With DFT-r2SCAN, we obtain for HNaO₄SiZn (P2₁2₁2₁) a NN H–O separation of 1.01 Å, a NN Si–O separation of 1.62 Å, a NN Zn–O separation of 1.93 Å and a NN Na–O separation of 2.41 Å. With DFT-r2SCAN, we obtain for Cm₂Zr₂O₇ (Fd3̄m) an electron effective mass of 0.63 mₑ. With DFT-r2SCAN, we obtain for LaYIr4Si4 (P4/mmm) a theoretical band-gap energy of 0.00 eV. Calculations on LaPdPtSi₂ (P4/nmm) with DFT-r2SCAN yield an optical dielectric constant (real part, 633 nm) of -1.2 and an imaginary part of the dielectric function at 633 nm of 11. With DFT-r2SCAN, we obtain for MgZrPd2Cu2Al2 (P-4m2) a 3p orbital population per Al atom (occupied states) of 2.7 and an Al 3p-band center vs. EF (occupied states) of -3.12 eV. Calculations on Br₆CuRbTl (P1) with r2SCAN+U+rVV10 yield an electric field gradient Vzz at Cu of 13.5 ×10²¹ V/m², a ηQ(Cu) of 0.62, an unsigned quadrupole coupling constant (QCC) of Cu of 71.7 MHz and a highest zero-field quadrupole resonance frequency of the Cu nuclei of 38.0 MHz. Calculations on Bi₄PtRh₃ (P2/m) with DFT-r2SCAN yield a spectral width of the hyperbolic regime of 0.00 eV and an interband ε2 averaged over 800–2500 nm of 39. Calculations on Nb3PdC (Cmcm) with DFT-r2SCAN yield a (ρλ)_max (worst transport axis) of 18.4 ×10⁻¹⁶ Ω m².